r2SCAN+rVV10 predicts that a surface Ta atom (bonded to 10 Ta, and to O of the adsorbate; 0.1 Å above the adsorbate-free surface's top heavy atom; one of 4 alike) beside reacted O2 (split into 2 × O (on Ta)) on bare Ta(110) (coverage 0.81 per nm²) (remark: other products may be lower) has a lower end of the Ta–Ta bond-length range of 2.81 angstrom, a maximum bond distance r_max(Ta–Ta) of 3.34 angstrom and a Ta–O bond length to the adsorbate of 2.04 angstrom.